Calculated properties

Within DLPNO-CCSD(T)/CBS//B3LYP-D4 plus ωB97M-V/SMD solvation, the acid hydrolysis of the Si–Br bond in SiH₂(SiH₃)–Br (a cluster model of halogen-etched silicon) by H₃O⁺ in aqueous solution (plus 3 explicit H2O, etchant conc. 1 M, proceeding associatively) (remark: this method missed its lab check; probably too high, as the hydronium must stay beside the bond) is found to have a ΔG of the reactant complex vs. separated reactants (25 °C) of 39.1 kJ/mol, a G(adduct intermediate) − G(separated reactants) at 25 °C of 57.2 kJ/mol, a Gibbs free energy of TS2 (Si–Br bond cleavage with H transfer) relative to the separated reactants at 25 °C of 67.0 kJ/mol and a Gibbs energy ΔG of the post-reactive complex relative to the reactants at infinite separation (25 °C) of 56.8 kJ/mol.